Q: What does r2SCAN on HSE06 geometries give for the complex formed by Ba incorporated on the Hf sublattice and Sn incorporated on the Hf sublattice (Ba_Hf–Sn_Hf) in m-hafnium dioxide (charge -1, spin 1/2, about C1 symmetry, nucleus: O with 1 O at 2.04 Å and 3 Hf at 2.11 to 2.23 Å, with the most spin)?
A: The CQ(¹⁷O) is -7.09 MHz and the spin density integrated over the atom's Voronoi cell is 0.518 electrons.